Computed values

| Compound | Space group | System | Theory | Result | observed |
|---|---|---|---|---|---|
| B33 ZrCu | - | - | GGA-PBE | density of states within about 0.2 eV of the Fermi energy 0.931 states/eV per atom; average band velocity magnitude at E_F 2.433 10⁵ m/s | - |
| Ir2B3 | C2/m | -1.5% uniaxial strain along [001] | GGA-PBE | density of states within about 0.2 eV of the Fermi energy 0.306 states/eV per atom | - |
| fluorite-type CoSi2 | - | uniaxial ε_[111] = +2%, ε_⊥ = 0 | r²SCAN | density of states within about 0.2 eV of the Fermi energy 0.342 states/eV per atom; average band velocity magnitude at E_F 7.567 10⁵ m/s | - |
| Hf3TiN4 | Pm-3m | +1.5% biaxial strain in the (001) plane | GGA-PBE | density of states within about 0.2 eV of the Fermi energy 0.408 states/eV per atom; elastic strain energy 8.483 meV atom⁻¹; ⟨σ_∥⟩ (tension positive) 8.316 GPa | - |
| NiPdGe2 | Pmn21 | sheared by +1.8% between the [100] and [001] axes | GGA-PBE | density of states within about 0.2 eV of the Fermi energy 0.309 states/eV per atom | - |
| NbMoN2 | Pmm2 | -1.2% biaxial strain in the (001) plane | optB88-vdW | density of states within about 0.2 eV of the Fermi energy 0.411 states/eV per atom; elastic strain energy 7.465 meV atom⁻¹; ⟨σ_∥⟩ (tension positive) -9.245 GPa | - |
| CuCoSi2 | Pmn21 | - | GGA-PBE | density of states within about 0.2 eV of the Fermi energy 0.399 states/eV per atom | - |
| CuIrTi6 | Pm-3 | - | GGA-PBE | density of states within about 0.2 eV of the Fermi energy 1.332 states/eV per atom | - |
| Zr2NCl | P-6m2 | fixed Ti2NCl cell | r²SCAN | density of states within about 0.2 eV of the Fermi energy 0.288 states/eV per atom; average band velocity magnitude at E_F 4.916 10⁵ m/s | - |
| B4N3P | P3m1 | - | LDA | density of states within about 0.2 eV of the Fermi energy 0.070 states/eV per atom | - |
| Sn8CuAu | C222 | - | GGA-PBEsol | density of states within about 0.2 eV of the Fermi energy 0.447 states/eV per atom | - |
| In2CTe | R3m | +2% biaxial strain in the (0001) plane, other dimensions held | PBEsol+D3(BJ) | density of states within about 0.2 eV of the Fermi energy 0.018 states/eV per atom | - |
| VOCl | Pmmn | (001)-plane biaxial strain: -2.4%, cell clamped out of plane | vdW-DF2 | density of states within about 0.2 eV of the Fermi energy 0.640 states/eV per atom; spin polarization near E_F 100 %; maximum spin magnetic moment on a single atom 1.951 μB; elastic strain energy 12.48 meV atom⁻¹; ⟨σ_∥⟩ (tension positive) -4.978 GPa | unstrained VOCl (orthorhombic, Pmmn): ordered moment 1.48 μB (for V, 4 K) |
| PtTe2 | P-3m1 | - | r²SCAN | density of states within about 0.2 eV of the Fermi energy 0.389 states/eV per atom; average band velocity magnitude at E_F 5.512 10⁵ m/s | - |
| Mo2WC3 | P-6m2 | uniaxial ε_[1-100] = +2%, ε_⊥ = 0 | GGA-PBEsol | density of states within about 0.2 eV of the Fermi energy 0.203 states/eV per atom; elastic strain energy 7.848 meV atom⁻¹; applied uniaxial stress (σ > 0 for tension) 13.04 GPa | - |
| Re2TaTi | Pmmm | (010)-plane biaxial strain: +2%, cell clamped out of plane | GGA-PBEsol | density of states within about 0.2 eV of the Fermi energy 0.520 states/eV per atom; elastic strain energy 21.12 meV atom⁻¹; ⟨σ_∥⟩ (tension positive) 10.82 GPa | - |